[r2SCAN on HSE06 geometries] 4H-carborundum, C monovacancy adjacent to a S-on-C substitution, 4H polytype, charge +1, spin 1/2, on the hexagonal site of C and the quasi-cubic site of C, about Cs symmetry, nucleus: Si with 4 C at 1.87 to 1.90 Å, 3.07 Å from the atom with the most spin, mean of 2 alike (remark: rough, as it's sensitive to the k-mesh; the isotropic part lacks core polarization): ²⁹Si a_iso = -8.35 MHz, anisotropic ²⁹Si hyperfine constant b (A∥ = a + 2b) = -2.52 MHz